DFT results

crystal	symmetry	case	method	remark	result
Ag₂AlBS₄	I4̄	sulfur-on-aluminum antisite (S_Al)	DFT-HSE06	further charges may be stable	charge-state transition level (+2/+1) referenced to the VBM 0.02 eV; charge-state transition level (+2/+1) under the CBM 3.21 eV; charge-state transition level (+1/0) referenced to the VBM 0.20 eV; charge-state transition level (+1/0) under the CBM 3.03 eV; charge-state transition level (0/−1) referenced to the VBM 0.86 eV; charge-state transition level (0/−1) under the CBM 2.37 eV
SrCuScS₃	Cmcm	copper-site vacancy (V_Cu)	DD-RSH-CAM	further charges may be stable	charge-state transition level (+1/−1) referenced to the VBM 0.30 eV; charge-state transition level (+1/−1) under the CBM 2.09 eV